Computed values

1. C10H8N2 [P21/c]: rVV10 electron effective mass m* 4.79 m0
2. GeO₂ [C2/m], +0.5% uniaxial strain along [001]: r2SCAN (remark: doubtful) mh* (harmonic average over directions) 3.563 m0
3. CaFeSn [P4/nmm]: LDA (remark: doubtful: it relaxed to a cell whose proportions differ from the given one's by over 8%) magnetic moment 0.00 Bohr magnetons per atom
4. LiTaI6 [C2/m]: rev-vdW-DF2 average volume per atom 35.8 Å3/atom
5. Ta4RhFe3 [P4/mmm], +2.25% shear strain between [100] and [001]: CHGNet 0.3.0 (machine-learned potential) E_strain 0.675 meV/atom, σ_shear 0.711 GPa
6. TaCr2AlC2 [P63/mmc]: r2SCAN magnetic moment 0.65 Bohr magnetons per atom
7. HfMoZr2Si4 [Pmmm]: vdW-DF-cx density of electronic states g(E) within roughly 0.2 eV on either side of the Fermi level 0.552 states/eV per atom
8. Hf₄Fe₃Co [Pmmm]: PBEsol+SOC density of electronic states g(E) within roughly 0.2 eV on either side of the Fermi level 0.625 states/eV per atom, maximum atom-resolved spin moment 0.574 μ_B, maximum absolute m_orb over all atomic sites 0.039 μ_B
9. Ta7Co6 [R-3m], +1% biaxial strain in the (0001) plane: EAM (force field) E_strain 2.446 meV/atom, average of the two in-plane principal stresses (tension taken as positive) 2.645 GPa
10. Tl2FeFCl3 [Immm]: CHGNet 0.3.0 (machine-learned potential) (remark: not the ground state) average volume per atom 26.2 Å3/atom
11. Sn₅Pb₃Si₂ [Imm2], -4.5% biaxial strain in the (010) plane: PBEsol average volume per atom 31.9 Å3/atom
12. Sn5SSe3Te [R3m], on the lattice of Pb5SSe3Te: r2SCAN calculated direct gap Eg,dir 0.404 eV
13. Ag₂Cu₂O₃ [I4₁/amd], at 9 GPa: MS1 (remark: doubtful) magnetic moment 0.00 Bohr magnetons per atom
14. AlIn₂Sb₃ [Imm2], +2% uniaxial strain along [100]: r2SCAN density of electronic states g(E) within roughly 0.4 eV on either side of the Fermi level 0.324 states/eV per atom, E_strain 4.225 meV/atom, applied uniaxial stress (σ > 0 for tension) 2.494 GPa
15. TiFeNiAl [F-43m]: PBEsol bulk modulus K 189 GPa
16. Sc4SnSb2Se [I-42m]: r2SCAN mass density 3.808 g/cm^3, average nearest-neighbor distance 2.756 Å, a 6.420 Å, lattice constant c 13.14 Å, average nearest-neighbor distance at the 4-coordinate Sc site 2.803 Å
17. BaPbRhGe2 [I4mm]: r2SCAN average volume per atom 23.8 Å3/atom
18. Pd₂SeS₃ [P2₁], -2.4% biaxial strain in the (001) plane: rVV10 average volume per atom 20.5 Å3/atom
19. Ir5Pd [Pm], at 4 GPa: PBEsol+DMFT largest persistent d-electron local moment in the paramagnet 0.052 μ_B, instantaneous d-shell moment (maximum over sites) 0.820 μ_B, quasiparticle mass renormalization 1.013
20. Ti [R3̄m], +1.6% uniaxial strain along [1-100], other dimensions held: TM density of electronic states g(E) within roughly 0.2 eV on either side of the Fermi level 1.219 states/eV per atom, mean magnitude of the group velocity on the Fermi surface 2.739 10⁵ m/s
21. CsKO₈BrCl [R3m]: GW (G₀W₀@PBEsol) calculated band-gap energy 7.77 eV
22. RhAg₃Cu₄ [P2/m], +2.4% biaxial strain in the (001) plane: HSE06 calculated band-gap energy 0.00 eV
23. Zn₅CdSiO₈ [Immm]: SevenNet-0 (machine-learned potential) average volume per atom 11.0 Å3/atom
24. Cd3PtGa3Ge2 [P-62m], at 3 GPa: PBEsol average volume per atom 18.0 Å3/atom
25. Ni₃Cu₆Sn₂Bi [P3m1]: SevenNet-l3i5 (machine-learned potential) (remark: without LO-TO splitting) maximum zone-center phonon frequency (no LO-TO splitting) 216 cm-1
26. AgCu [P4/mmm]: r2SCAN (remark: without LO-TO splitting) maximum zone-center phonon frequency (no LO-TO splitting) 200 cm-1
27. Pd₂Co₃Pt₂Ni [I4̄m2]: HSE06 density of electronic states g(E) within roughly 0.2 eV on either side of the Fermi level 0.374 states/eV per atom, spin polarisation in the vicinity of the Fermi level -41.22 %, maximum atom-resolved spin moment 2.428 μ_B
28. FePd6Sb [P4/mmm], +3% biaxial strain in the (001) plane: r2SCAN density of electronic states g(E) within roughly 0.2 eV on either side of the Fermi level 0.572 states/eV per atom, spin polarisation in the vicinity of the Fermi level -38.06 %, maximum atom-resolved spin moment 3.577 μ_B
29. Mg₃AuAg₂ [P4/mmm]: r2SCAN-L average volume per atom 18.0 Å3/atom
30. Mo2S3 [P21/m], +0.75% biaxial strain in the (001) plane: r2SCAN E_strain 0.926 meV/atom, average of the two in-plane principal stresses (tension taken as positive) 1.397 GPa
31. beta-BaB₂O₄: r2SCAN+D3(BJ) mean high-frequency relative permittivity 2.691, polarization-averaged long-wavelength refractive index 1.640, birefringence Δn (ne − no) -0.117 [observed: refractive index 1.67 (single crystal), size of the birefringence 0.11 (β)]
32. HfSi [F4̄3m]: HSE06 calculated band-gap energy 0.54 eV